Calculated properties

| Formula | Symmetry | Case | expt. | Method | Remark | Result |
|---|---|---|---|---|---|---|
| rhombohedral Al₂I₆Sn | R3 | - | - | r2SCAN+D3(BJ) | - | hole mass (harmonic mean over directions) 1.014 m_e |
| Cs3SO4H | P-43m | -1% uniaxial strain along [111] | - | PBEsol | - | hole mass (harmonic mean over directions) 0.498 m_e; energy relative to the unstrained cell 0.296 meV/atom; uniaxial stress, positive in tension -0.284 GPa |
| tetragonal CMgZn | P4₂22 | - | - | r2SCAN | - | hole mass (harmonic mean over directions) 0.211 m_e; median energy of the optical transitions 4.550 eV; energy relative to the F-43m order 87.00 meV/atom |
| tetragonal ordered SrTe₀.₂₅Se₀.₇₅ | I4/mmm | - | - | r2SCAN | - | hole mass (harmonic mean over directions) 0.442 m_e; energy relative to the P4/mmm order 2.352 meV/atom |
| corundum-type In2O3 | R-3c | +4.5% shear strain between [1-100] and [11-20] | - | PBEsol | doubtful | hole mass (harmonic mean over directions) 1.484 m_e |
| tetragonal ordered Hf₀.₅Zr₀.₂₅Ti₀.₂₅O₂ | P4̄2m | - | - | r2SCAN | doubtful | hole mass (harmonic mean over directions) 2.456 m_e |
| CSe2 | P42/mnm | - | - | HLE16 | doubtful | hole mass (harmonic mean over directions) 1.299 m_e |
| sphalerite-type CdSe | - | +1.6% biaxial strain in the (110) plane | unstrained CdSe (P63mc): hole mass = 0.6 m_e (density-of-states) | mBEEF | - | hole mass (harmonic mean over directions) 0.281 m_e; energy relative to the unstrained cell 3.067 meV/atom; mean in-plane stress, positive in tension 1.293 GPa |
| monoclinic C₆Cl₆ | P2₁/c | - | - | r2SCAN | doubtful | hole mass (harmonic mean over directions) 2.429 m_e |
| orthorhombic BaO₃Si | P2₁2₁2₁ | - | - | PBEsol | - | hole mass (harmonic mean over directions) 4.424 m_e |
| Ca2B2SiO7 | P-421m | +1% uniaxial strain along [100] | - | PBEsol | doubtful | hole mass (harmonic mean over directions) 3.497 m_e |
| La2TaNbN4O2 | Pm | on the lattice of Y2TaNbN4O2 | - | LAK | - | hole mass (harmonic mean over directions) 1.300 m_e |